- PZT 50/50 [P4/mmm, tetragonal]: SevenNet-0 (machine-learned potential) (remark: without LO-TO splitting) ω_max(Γ) 713 cm^-1
- Pb2TeS [R-3m, rhombohedral], +3% (0001) biaxial strain, out-of-plane dimension fixed: r2SCAN (remark: without LO-TO splitting) ω_max(Γ) 153 cm^-1
- cooperite (platinum(II) sulfide), [110], [001] shear strain component = +1.8%: PET-OMAD-S (machine-learned potential) (remark: without LO-TO splitting) ω_max(Γ) 462 cm^-1
- Ga5InP4As2 [Cm, monoclinic]: GFN1-xTB (tight binding) (remark: without LO-TO splitting) ω_max(Γ) 346 cm^-1
- zinc disulfide [Pa-3, cubic]: PBE (remark: without LO-TO splitting) ω_max(Γ) 480 cm^-1
- Ti2CuZnSi4 [P-4m2, tetragonal]: PET-OMAD-S (machine-learned potential) (remark: without LO-TO splitting) ω_max(Γ) 377 cm^-1
- HfZrN [Cmmm, orthorhombic]: SevenNet-l3i5 (machine-learned potential) (remark: without LO-TO splitting) ω_max(Γ) 473 cm^-1
- ScHO2 [Cmc21], at 6 GPa: rev-vdW-DF2 (remark: without LO-TO splitting) ω_max(Γ) 2813 cm^-1
- In2Ga3Al3N8 [Pm, monoclinic]: PET-OMat-S (machine-learned potential) (remark: without LO-TO splitting) ω_max(Γ) 748 cm^-1
- CdI2-type tin diselenide: optB88-vdW (remark: without LO-TO splitting) ω_max(Γ) 223 cm^-1
- CuGeP2 [I-42d, tetragonal]: PET-OMat-S (machine-learned potential) (remark: without LO-TO splitting) ω_max(Γ) 344 cm^-1
- WCrSe4 [P-6m2, hexagonal]: rev-vdW-DF2 (remark: without LO-TO splitting) ω_max(Γ) 386 cm^-1
- Ge5Si [Imm2, orthorhombic]: RPBE (remark: without LO-TO splitting) ω_max(Γ) 360 cm^-1
- Ni4MnCu3 [I4/mmm]: MACE-MPA-0 (machine-learned potential) (remark: without LO-TO splitting) ω_max(Γ) 268 cm^-1
- niobium diselenide, sheet, both in-plane lattice constants changed by -1.2%: PBEsol (remark: without LO-TO splitting) ω_max(Γ) 303 cm^-1
- CdI2-type hafnium diselenide, [11-20], [0001] shear strain component = +2.25%: optB88-vdW (remark: without LO-TO splitting) ω_max(Γ) 208 cm^-1